Simulation summary

CuLaSi in P63/mmc, No. 194 | DFT-r2SCAN | 5d-projected local density of states at the Fermi level per eV per lanthanum atom: 0.52 | 4f-projected local density of states at the Fermi level per eV per lanthanum atom: 0.029 | 3d-projected local density of states at the Fermi level per eV per copper atom: 0.059 | 3p-projected local density of states at the Fermi level per eV per silicon atom: 0.17
GaNi2LaGe in P4/nmm, No. 129 | DFT-r2SCAN | 4p-projected local density of states at the Fermi level per eV per germanium atom: 0.59
Ag4Sr2SbAs3 in P-4m2, No. 115 | DFT-r2SCAN | 4d-projected local density of states at the Fermi level per eV per strontium atom: 0.12 | 4d-projected local density of states at the Fermi level per eV per silver atom: 0.077 | 5s-projected local density of states at the Fermi level per eV per antimony atom: 0.047 | 5p-projected local density of states at the Fermi level per eV per antimony atom: 0.42 | 4s-projected local density of states at the Fermi level per eV per arsenic atom: 0.023 | 4p-projected local density of states at the Fermi level per eV per arsenic atom: 0.42
Ta2NiCaN4 in Cmcm, No. 63 | DFT-r2SCAN | 3d-projected local density of states at the Fermi level per eV per calcium atom: 0.052 | 3d-projected local density of states at the Fermi level per eV per nickel atom: 0.83 | 5d-projected local density of states at the Fermi level per eV per tantalum atom: 0.20 | 2p-projected local density of states at the Fermi level per eV per nitrogen atom: 0.16